Calculated properties

Crystal  Space group  Functional  Result
Ge: germanium with 4 O and 1 Sn added, and 1 Ge removed, structure 5d3322  -  Ours   (PBEsol)  ΔE vs. initial structure -1.57 eV
lead titanium tin oxide Pb2Ti7SnO20  P2/c  HSE06  calculated electronic band gap 2.71 eV
tantalum molybdenum antimonide Ta7Mo2Sb  P4/nmm  r2SCAN+rVV10  volume per atom 18.2 Å3/atom
strontium metatantalate (SrTa2O6)  P4/mmm  r2SCAN  formation energy per atom -3.28 eV/atom